DFT results

RbInBr6 in P1
functional: HSE
elastic Debye temperature θ_D: 59.66 K

In2Ga2AsSb3 in Pmm2
functional: SevenNet-0 (machine-learned potential)
elastic Debye temperature θ_D: 175.9 K

Mg2LaSc3Zr2O2 in Fmmm
functional: MACE-MPA-0 (machine-learned potential)
elastic Debye temperature θ_D: 411.6 K

La2Mn2O3S2 in I4/mmm
functional: GGA-PBEsol
elastic Debye temperature θ_D: 373.7 K